Q: What does r2SCAN+rVV10 give for the band of the symmetric C-H stretch of CH3 bonded to Si (3 modes per cell) at the reacting site after the step Hf-O-H* + SiMe3(NMe2) → Hf-O-SiMe3* + HNMe2 (earlier: HfCl4 binds at O-H and loses Cl as HCl, then H2O replaces the grafted group's Cl with OH, releasing HCl (three times)) on Q³ α-cristobalite SiO2(101) surface (4.9 SiOH nm⁻²) (1.6 nm² surface cell) (remark: such values missed their lab check in r2SCAN+rVV10; the product may have lower forms)?
A: The ν̃_harm of the band's lowest-wavenumber component is 3000 1/cm and the harmonic vibrational frequency of the band's highest mode is 3016 1/cm.

Q: What does r2SCAN give for Sb_Ta substitutional defect in amorphous Ta4N (site-averaged) (remark: not checked against measurements; a learned potential made the glass; other atoms move most in some hops; only 2 sites gave a value; sites were chosen for an easy hop of the host's atom)?
A: The jump barrier into an adjacent tantalum vacancy is 1.49 eV.

Task: estimate the HSE06 result for a Rh dopant on a Ga site in gallium(III) nitride (charge 0, spin 1, about C3v symmetry, nucleus: Ga with 4 N at 1.94 to 1.96 Å, 3.22 Å from the atom with the most spin, mean of 3 alike) (remark: the sign means little, as η is near 1).
Answer: nuclear quadrupole coupling constant (NQCC) of gallium-69 6.20 MHz and nuclear quadrupole coupling asymmetry η 0.97

Task: estimate the r2SCAN result for layered hexagonal (held flat) Zn0.67Mg0.33O with Sr on 16.7% of the cation sites (stress-free, one quasi-random Zn24Mg16Sr8O48 cell) (remark: not checked against measurements).
Answer: E − Ewz 72.3 meV per formula unit

Task: estimate the r2SCAN result for an O atom (bonded to 1 In and 2 Zn; 3.04 Å from the defect) at an O vacancy (charge +2; the missing O was bonded to 1 In and 2 Zn; nearest metals Zn at 2.0 Å, Zn at 2.1 Å, In at 2.2 Å, Zn at 3.4 Å and Zn at 3.6 Å) in amorphous In-Zn oxide (In:Zn = 1:1) (remark: not checked against measurements; a learned potential made the glass; without the cell's charged background, about 0.2 eV higher per unit of positive charge; with the core hole its sign may differ).
Answer: ΔEB(O 1s, initial state) with respect to the pristine-film O average 0.15 eV and initial-state contribution to the O 1s binding energy shift, referenced to the same atom with no defect present 0.19 eV

Task: estimate the r2SCAN+rVV10 result for the reaction H2O(g) → OH* + H* (dissociative adsorption; OH goes to the Ga atom and H to the As atom) at a threefold atom at the trench's edge and the dimer atom that it bears (bare Ga and bare As) on clean GaAs(001)-β2(2×4) (2.55 nm² cell).
Answer: TS distance between the O and Ga atoms that become bonded 1.91 Å, TS distance between the H and As atoms that become bonded 1.68 Å, TS bond length of the O–H bond that is cleaved 1.48 Å and lower bound on ν_imag at the transition state 1016 1/cm

Task: estimate the PBEsol on HSE06 geometries result for a Si dangling bond (backed by three C) with added SH (charge 0; 0.8 Å into the amorphous SiO2 from the interface at the Si face (0001) of 4H-SiC; nearest its centre are S at 0.8 Å, H at 1.3 Å and Si at 1.7 Å) in a stack of SiO2/4H-SiC (polar faces) (remark: atoms' shifts narrowly missed their lab check; one small model of the interface).
Answer: defect-induced initial-state ΔEB(Si 2p) for one atom at a distance of 3.0 Å from the defect center 0.07 eV, defect-induced initial-state ΔEB(O 1s) for one atom at a distance of 3.0 Å from the defect center -0.41 eV, defect-induced initial-state ΔEB(C 1s) for one atom at a distance of 3.1 Å from the defect center 0.19 eV, defect-induced initial-state ΔEB(Si 2p) for one atom at a distance of 3.2 Å from the defect center 0.05 eV, defect-induced initial-state ΔEB(O 1s) for one atom at a distance of 3.3 Å from the defect center 0.11 eV and defect-induced initial-state ΔEB(Si 2p) for one atom at a distance of 3.3 Å from the defect center -0.32 eV

Task: estimate the TASK on r2SCAN geometries result for α-Ga2O3 (R-3c) doped with Sn on 1.56% of the Ga sites (6.5×10²⁰ cm⁻³) (periodic dopants in charge state q = 0, undoped lattice parameters from r2SCAN, w/o SOC) (remark: the same calculation in HSE06 missed its lab check).
Answer: optical effective mass m*_opt from rigidly filling the undoped host's conduction band with as many electrons 0.388 m₀ and unscreened plasma energy of the undoped host in the rigid-band approximation at the same electron concentration 1.52 eV